{"compound": "Hf solute atom at the Σ9 (221) symmetric tilt grain boundary about the [1-10] axis in body-centred cubic Mo", "system": "one solute atom per 0.89 nm²", "method": "RPBE", "remark": "the same calculation in r2SCAN missed its lab check", "segregation energy at the most stable site, relative to a substitutional site in bulk Mo (negative = favorable segregation) [eV]": -1.17}
{"compound": "vanadium at the coincidence-lattice interface of molybdenum (110) with the (0001) face of β-phase Si3N4", "system": "substituting for Mo 3.2 Å from the interface plane, one solute atom per 1.05 nm², matched at 15:2 surface cells, rotated by 19.5°, Si3N4 strained by 3.6% and 1.5%", "method": "r2SCAN meta-GGA", "remark": "not checked against measurements; an idealized interface, with no sites tried inside the Si3N4", "E_seg vs. substitutional solute in bulk Mo (E_seg < 0: segregation favored) [eV]": 0.03}
{"compound": "Hf at the coincidence-site interface joining Mo(110) to TiN(001)", "system": "substituting for Mo 3.2 Å from the interface plane, one solute atom per 0.84 nm², matched at 12:10 surface cells, rotated by 26.2°, TiN strained by -1.9% and -4.1%", "method": "r2SCAN meta-GGA", "remark": "not checked against measurements; an idealized interface, with no sites tried inside the TiN", "E_seg vs. substitutional solute in bulk Mo (E_seg < 0: segregation favored) [eV]": -0.28}
{"compound": "Co at the coincidence interface of Mo(110) with N-terminated WC-type TaN(0001)", "system": "one solute atom per 1.05 nm², matched at 15:14 surface cells, rotated by 0.4°, TaN strained by 1.4% and -0.7%", "method": "DFT (PBEsol)", "remark": "not checked against measurements; an idealized interface, with no sites tried inside the TaN", "segregation energy at the most stable site, relative to a substitutional site in bulk Mo (negative = favorable segregation) [eV]": -0.45}
{"compound": "copper at the coincidence-lattice interface between Mo(110) and the N-terminated (000-1) face of wurtzite-structure AlN", "system": "one solute atom per 0.84 nm², matched at 6:5 surface cells, rotated by 19.5°, AlN strained by 1.4% and -0.6%", "method": "r2SCAN meta-GGA", "remark": "not checked against measurements; an idealized interface, with no sites tried inside the AlN", "segregation energy at the most stable site, relative to a substitutional site in bulk Mo (negative = favorable segregation) [eV]": -0.92}
{"compound": "Zr at the Mo(110)/Si-terminated 3C-SiC(111) coincidence interface", "system": "substituting on the most compressed Mo site, one solute atom per 0.84 nm², matched at 6:5 surface cells, rotated by 19.5°, SiC strained by 2.3% and 0.2%", "method": "r2SCAN meta-GGA", "remark": "not checked against measurements; an idealized interface, with no sites tried inside the SiC", "E_seg vs. substitutional solute in bulk Mo (E_seg < 0: segregation favored) [eV]": 0.15}